Computed values

Within rev-vdW-DF2, the reaction Mo(N(CH3)2)4* → Mo(CH3NCH2)(N(CH3)2)3* + H* on Mo(110) precovered with 11.4 O per nm² (1.75 nm² cell) (remark: the layer has a lower arrangement that the search missed) is found to have a stretched C-H bond length in the TS geometry (bond breaking) of 1.56 Å, an abs(ν<sub>imag</sub>) at the TS, rigid slab of 887 cm⁻¹, a net Bader charge of the adsorbate at the transition state of 0.90 e and a zero-point energy correction to the forward activation energy of -0.14 eV. the reaction Ir(hfac)* → Ir(CF3C(O)CC(CF3)O)* + H* on Ir(111) (hfac: hexafluoroacetylacetonate) was studied in rev-vdW-DF2, where its stretched C-H bond length in the TS geometry (bond breaking) equals 1.50 Å, its abs(ν<sub>imag</sub>) at the TS, rigid slab equals 812 cm⁻¹, its net Bader charge of the adsorbate at the transition state equals -0.39 e and its zero-point energy correction to the forward activation energy equals -0.22 eV. Within rev-vdW-DF2, the reaction CH2C(C)C(CH3)CO* + O* → CHC(C)C(CH3)CO* + OH* on Ru(10-15) (remark: the barrier may be far too high, as the path may not begin at the reactant's lowest pose) is found to have a stretched C-H bond length in the TS geometry (bond breaking) of 1.49 Å, a transition-state H–O distance for the bond being formed of 1.23 Å, an abs(ν<sub>imag</sub>) at the TS, rigid slab of 1569 cm⁻¹, a net Bader charge of the adsorbate at the transition state of -1.91 e and a zero-point energy correction to the forward activation energy of -0.17 eV. the bond scission of adsorbed CH<sub>2</sub>CHCHCO that gives CHCHCHCO* and H* on rhodium (211) was studied in rev-vdW-DF2, where its stretched C-H bond length in the TS geometry (bond breaking) equals 1.52 Å, its abs(ν<sub>imag</sub>) at the TS, rigid slab equals 783 cm⁻¹, its net Bader charge of the adsorbate at the transition state equals -0.55 e and its zero-point energy correction to the forward activation energy equals -0.19 eV.